[HSE06] Mg4RhNi (space group P4/mmm, no. 123), (110) slab, 11.0 Å thin film: theoretical bandgap = 0.00 eV
[PBEsol] Zr2ZnN (space group Cmcm, no. 63), (100) slab, 6.5 Å thin film: theoretical bandgap = 0.00 eV
[HISS] Mo3S2Se3Te (space group Cm, no. 8), isolated sheet, 1L: theoretical bandgap = 1.96 eV
[LDA] Zr2SiAsTe2 (space group P-4m2, no. 115): theoretical bandgap = 0.00 eV